DFT results

According to r²SCAN+U, monoclinic Fe2CrTi2O8 (Pc) has a formation energy from the elements of -2.49 eV per atom.
At the r2SCAN level, Sc3P2S (P-3m1) shows a formation energy from the elements of -1.90 eV per atom.
At the r²SCAN+rVV10 level, cubic As4S6 (Fd-3m) shows a formation energy from the elements of -0.07 eV per atom. In the lab, As2S3 (phase not stated) shows a formation enthalpy of -20 kcal/mol, or -0.173 eV/atom (298 K).
At the r2SCAN level, tetragonal MgNiPdSb (P4/nmm) shows a formation energy from the elements of -0.39 eV per atom.
At the r2SCAN level, orthorhombic Sr4La4Al6WSiO24 (Cmmm) shows a formation energy from the elements of -3.35 eV per atom.
At the r2SCAN level, tetragonal BeGaBO4 (I-4) shows a formation energy from the elements of -2.38 eV per atom.
At the r²SCAN+rVV10 level, K2SrMo2O8 (R-3m) shows a formation energy from the elements of -2.52 eV per atom.
At the r2SCAN level, orthorhombic MnSnN2 (Pna21) shows a formation energy from the elements of -0.17 eV per atom.
At the r2SCAN level, rhombohedral CaInF3 (R3m) shows a formation energy from the elements of -3.19 eV per atom.
At the r²SCAN+rVV10 level, 3R-WS2 shows a formation energy from the elements of -0.92 eV per atom. Experimentally, WS2 (C7, P63/mmc) has a formation enthalpy of -259.4 kJ/mol, or -0.8962 eV/atom (298.15 K).
According to r²SCAN+rVV10, tetragonal Tl2MgSnSe4 (I-42m) has a formation energy from the elements of -0.73 eV per atom.
At the r2SCAN level, triclinic MgCdSi2AsP3 (P1) shows a formation energy from the elements of -0.38 eV per atom.
At the r²SCAN+U level, Bi2CoMnO6 (P21/c) shows a formation energy from the elements of -1.50 eV per atom.
At the r2SCAN level, Mg2NbO2F3 (Imm2) shows a formation energy from the elements of -3.34 eV per atom.
At the r2SCAN level, monoclinic SrSb3 (C2/m) shows a formation energy from the elements of -0.54 eV per atom.
At the r2SCAN level, tetragonal LaZn2NbN4 (I-42m) shows a formation energy from the elements of -0.89 eV per atom.